First-principles data

Formula	Symmetry	Case	Functional	Remark	Result
RbLaHfZrO6	Cm	1 + 1 superlattice	DFT-PBEsol	-	electron effective mass m* 0.72 mₑ
C1 Mo1 N1 Ta2 W1	Pm	1/1 superlattice	DFT-r2SCAN	-	D_calc 14.22 g/cc; average nearest-neighbor distance 2.135 angstrom; lattice parameter a 4.756 angstrom; b-axis length 3.069 angstrom; lattice parameter c 5.343 angstrom; lattice parameter β (conventional cell) 90.03 degrees
SnPbP2	P2/c	2 + 2 superlattice	MACE-MPA-0 (machine-learned potential)	-	volume per atom 26.8 Å3/atom
Al1 As2 Ga1 In2 Sb2	P-4m2	4/4 superlattice	PET-MAD-S 1.6 (machine-learned potential)	-	volume per atom 28.6 Å3/atom
Ga1 In3 S2 Se1 Te1	P3m1	3/3 superlattice	PBE+D3(BJ)	-	volume per atom 27.9 Å3/atom
Ru2RhNiAl4	Pmm2	-	DFT-r2SCAN	-	volume per atom 12.9 Å3/atom
C1 N1 Ti4	I-4m2	-	DFT-PBEsol	-	DOS within ~0.4 eV of E_F 0.585 states/eV per atom
O3 P1 V1	-	freestanding sheet, 2L, θ = 0°, O aligned over a deeper O atom	DFT (LDA)	doubtful: the cells may be in different spin or electronic states, so their differences needn't come from the stated change	ionization potential (IP) 5.33 eV
AlCdC2Ni6	P4/mmm	1 + 1 superlattice	MACE-MPA-0 (machine-learned potential)	-	ΔE_f -0.11 eV per atom
In2SeS	-	sheet	HSE06@PBE	doubtful	electron affinity χ 4.09 eV
C3 Si2 Ti1	P63mc	-	GW (G0W0 from PBE)	-	computed band gap 1.72 eV
ordered GaSe0.5S0.5	-	freestanding sheet, bilayer, parallel stacking, S over Se	rSCAN	doubtful	electron affinity χ 3.63 eV